Simulation summary

| crystal | system | method | remark | adsorption energy (negative if bound) [eV] | adsorption energy (against half a free O2 molecule) [eV] |
|---|---|---|---|---|---|
| atomic O adsorbed on α-cristobalite SiO2(101) with 4.9 F per nm² | coverage 0.61 per nm² | HSE06-D3//r2SCAN+rVV10 | not checked against measurements; a bond of the surface opens | -0.84 | 1.88 |